First-principles data

orthorhombic intermetallic Y₂RhCuAl₄ (Amm2, #38) by r2SCAN meta-GGA => spectral width of the hyperbolic regime 0.00 eV, ⟨ε_2^inter⟩ (800–2500 nm) 30
orthorhombic intermetallic Ca₃Ag₂ (Immm, #71) by r2SCAN meta-GGA => interband contribution to ε_2 at 0.5 eV 43, interband contribution to ε_2 at 0.75 eV 31, interband contribution to ε_2 at 1 eV 24, interband contribution to ε_2 at 1.25 eV 19, interband contribution to ε_2 at 1.5 eV 15, interband contribution to ε_2 at 2 eV 5.6